Task: estimate the r2SCAN result for Y3Pd2Pt (P21/m).
Answer: EFG V_zz (Pt) -17.6 ×10²¹ V/m² and (V_xx − V_yy)/V_zz at the Pt site 0.74

Task: estimate the r2SCAN result for IrPdSn4 (P4/mmm).
Answer: EFG V_zz (Ir) 3.56 ×10²¹ V/m², (V_xx − V_yy)/V_zz at the Ir site 0.00, Ir quadrupolar coupling constant C_Q (absolute value) 70.2 MHz and max. NQR freq. (Ir) 35.1 MHz

Task: estimate the r2SCAN result for PtAuZn (P2/m).
Answer: EFG V_zz (Pt) 10.5 ×10²¹ V/m² and (V_xx − V_yy)/V_zz at the Pt site 0.09

Q: What does r2SCAN give for Ru4PtGa5 (P4/mmm)?
A: The EFG V_zz (Pt) is -12.3 ×10²¹ V/m² and the (V_xx − V_yy)/V_zz at the Pt site is 0.00.

Q: What does r2SCAN give for La3Au2Zn2Si4 (Immm)?
A: The EFG V_zz (Au) is 31.4 ×10²¹ V/m², the (V_xx − V_yy)/V_zz at the Au site is 0.20, the Au quadrupolar coupling constant C_Q (absolute value) is 415 MHz and the max. NQR freq. (Au) is 209 MHz.

Q: What does r2SCAN give for Ca4Ag3Au2 (P-3m1)?
A: The EFG V_zz (Au) is -13.8 ×10²¹ V/m², the (V_xx − V_yy)/V_zz at the Au site is 0.00, the Au quadrupolar coupling constant C_Q (absolute value) is 182 MHz and the max. NQR freq. (Au) is 91.2 MHz.

Task: estimate the r2SCAN result for La2CoCuAu (Cmcm).
Answer: EFG V_zz (Au) 24.7 ×10²¹ V/m², (V_xx − V_yy)/V_zz at the Au site 0.54, Au quadrupolar coupling constant C_Q (absolute value) 327 MHz and max. NQR freq. (Au) 171 MHz

Q: What does r2SCAN give for CoAuSn4 (P4/mmm)?
A: The EFG V_zz (Co) is 0.45 ×10²¹ V/m², the Co quadrupolar coupling constant C_Q (absolute value) is 4.55 MHz, the max. NQR freq. (Co) is 0.974 MHz and the EFG V_zz (Au) is -0.01 ×10²¹ V/m².

Q: What does r2SCAN give for TaRhAuZn (P4mm)?
A: The EFG V_zz (Ta) is 7.28 ×10²¹ V/m², the Ta quadrupolar coupling constant C_Q (absolute value) is 558 MHz and the max. NQR freq. (Ta) is 120 MHz.

Q: What does r2SCAN give for BaNiAuSn2 (P4/nmm)?
A: The EFG V_zz (Au) is -3.50 ×10²¹ V/m², the (V_xx − V_yy)/V_zz at the Au site is 0.00, the Au quadrupolar coupling constant C_Q (absolute value) is 46.3 MHz and the max. NQR freq. (Au) is 23.2 MHz.

Task: estimate the r2SCAN result for Ba8PdAu2P (P2/m).
Answer: EFG V_zz (Au) -7.95 ×10²¹ V/m², (V_xx − V_yy)/V_zz at the Au site 0.86, Au quadrupolar coupling constant C_Q (absolute value) 105 MHz and max. NQR freq. (Au) 58.7 MHz

Q: What does r2SCAN give for Ca2Rh4AuSb3 (P-4m2)?
A: The EFG V_zz (Au) is -0.66 ×10²¹ V/m² and the (V_xx − V_yy)/V_zz at the Au site is 0.00.

Q: What does r2SCAN give for La3Cu2Au (P-3m1)?
A: The EFG V_zz (Au) is 1.11 ×10²¹ V/m² and the (V_xx − V_yy)/V_zz at the Au site is 0.00.

Q: What does r2SCAN give for NiPdPtCu (I-4m2)?
A: The EFG V_zz (Pt) is 4.72 ×10²¹ V/m² and the (V_xx − V_yy)/V_zz at the Pt site is 0.00.

Task: estimate the r2SCAN result for VRh2Ir (Cmcm).
Answer: EFG V_zz (Ir) 7.51 ×10²¹ V/m², (V_xx − V_yy)/V_zz at the Ir site 0.97, Ir quadrupolar coupling constant C_Q (absolute value) 148 MHz and max. NQR freq. (Ir) 84.9 MHz

Q: What does r2SCAN give for NiRh4Pt4 (I4/mmm)?
A: The EFG V_zz (Pt) is 1.59 ×10²¹ V/m² and the (V_xx − V_yy)/V_zz at the Pt site is 0.32.

Task: estimate the r2SCAN+rVV10 result for Ta2IrS6 (C2/m).
Answer: EFG V_zz (Ir) 11.6 ×10²¹ V/m², (V_xx − V_yy)/V_zz at the Ir site 0.05, Ir quadrupolar coupling constant C_Q (absolute value) 229 MHz and max. NQR freq. (Ir) 115 MHz

Task: estimate the r2SCAN result for CoPtCu (P4/nmm).
Answer: EFG V_zz (Pt) 9.55 ×10²¹ V/m² and (V_xx − V_yy)/V_zz at the Pt site 0.00

Task: estimate the r2SCAN result for Pd3Au2Sn2 (R-3m).
Answer: EFG V_zz (Au) -10.5 ×10²¹ V/m², (V_xx − V_yy)/V_zz at the Au site 0.00, Au quadrupolar coupling constant C_Q (absolute value) 138 MHz and max. NQR freq. (Au) 69.1 MHz

Q: What does r2SCAN give for SrPd2Pt3 (P6/mmm)?
A: The EFG V_zz (Pd) is -3.34 ×10²¹ V/m².

Q: What does r2SCAN give for HfTiMoAu (P4mm)?
A: The EFG V_zz (Au) is -25.2 ×10²¹ V/m², the (V_xx − V_yy)/V_zz at the Au site is 0.00, the Au quadrupolar coupling constant C_Q (absolute value) is 333 MHz and the max. NQR freq. (Au) is 166 MHz.

Q: What does r2SCAN give for LaAu2Al (R-3m)?
A: The EFG V_zz (Au) is 11.8 ×10²¹ V/m² and the (V_xx − V_yy)/V_zz at the Au site is 0.00.

Task: estimate the r2SCAN result for ZnAu2F8 (P21/c).
Answer: EFG V_zz (Au) -26.1 ×10²¹ V/m² and (V_xx − V_yy)/V_zz at the Au site 0.09

Q: What does r2SCAN give for CaAuIn (P63/mmc)?
A: The EFG V_zz (Au) is 33.0 ×10²¹ V/m², the (V_xx − V_yy)/V_zz at the Au site is 0.00, the Au quadrupolar coupling constant C_Q (absolute value) is 437 MHz and the max. NQR freq. (Au) is 218 MHz.